According to PW91, a (110) film of InP (about 8 Å thick, with Al for the outermost In) has a mean density of states in a window of roughly ±0.2 eV centred on EF of 0.287 states/eV per atom. At the PW91 level, the (001) surface of wilkmanite (Ni3Se4) (space group C2/m) (5.3 Å film) shows a mean density of states in a window of roughly ±0.2 eV centred on EF of 0.972 states/eV per atom. At the PW91 level, the (111) surface plane of Al3 Co1 (space group Pm-3m, No. 221) (slab thickness = 10.8 Å) shows a mean density of states in a window of roughly ±0.2 eV centred on EF of 0.465 states/eV per atom. According to LDA, a free-standing 2D crystal of Mo1 Se1 Te1 (space group Pmn21, No. 31) (1 monolayer) has a mean density of states in a window of roughly ±0.2 eV centred on EF of 0.237 states/eV per atom. According to PBEsol+SOC, a (111) surface slab of Au1 Ga2 (roughly 7 Å in thickness, outermost Ga sites occupied by Al) has a mean density of states in a window of roughly ±0.2 eV centred on EF of 0.416 states/eV per atom. At the LDA level, the (0001) surface plane of hcp Ag (space group P63/mmc, No. 194) (slab thickness = 11.8 Å) shows a mean density of states in a window of roughly ±0.2 eV centred on EF of 0.293 states/eV per atom. At the PBEsol level, Si2CGe (space group Pmn21) shows a mean density of states in a window of roughly ±0.2 eV centred on EF of 0.184 states/eV per atom. At the LDA level, the (010) surface plane of O4 Ta1 W1 (space group Cmmm, No. 65) (slab thickness = 14.2 Å) (remark: doubtful) shows a mean density of states in a window of roughly ±0.2 eV centred on EF of 0.448 states/eV per atom. At the PBE+D3(BJ) level, a free-standing 2D crystal of C2 I2 La1 Y1 (space group Cm, No. 8) (1 monolayer) shows a mean density of states in a window of roughly ±0.2 eV centred on EF of 0.296 states/eV per atom. At the r2SCAN+D3(BJ)+SOC level, Te2 Zr1 (space group P-3m1, No. 164) shows a mean density of states in a window of roughly ±0.2 eV centred on EF of 0.281 states/eV per atom and a ⟨vF⟩ of 5.050 10⁵ m/s. According to PBE, a (010) surface slab of Ge2 Pt1 (roughly 12 Å in thickness, outermost Ge sites occupied by Pb) has a mean density of states in a window of roughly ±0.2 eV centred on EF of 0.537 states/eV per atom. According to PBEsol, the (11-20) surface plane of C2 Hf1 Ta1 (space group R-3m, No. 166) (slab thickness = 4.8 Å) has a mean density of states in a window of roughly ±0.2 eV centred on EF of 0.493 states/eV per atom.